Simulation summary

Within r2SCAN molecular dynamics, one impact of a neutral 25 eV He atom on bare W(100) (incident along the normal, on a line that passes 0.70 Å from W at the top and 1.64 Å from W 1.5 Å below the top, slab at 0 K) (remark: not checked against measurements; one trajectory, not a mean) is found to have a kinetic energy of the reflected He of 23.93 eV, a share of its energy that the reflected He keeps of 95.7 %, an exit angle of the reflected He (from the normal) of 47 degrees and a scattering angle of the reflected He (from its incident direction) of 133 degrees.